Interstitial H in IrSi in Pnma (another low site, H next to 3 Ir and 2 Si, 1.75 Å from the nearest ideal Ir site) was studied in r2SCAN meta-GGA, where its shortest H-Ir interatomic distance equals 1.86 Å and its shortest H-Si interatomic distance equals 2.11 Å.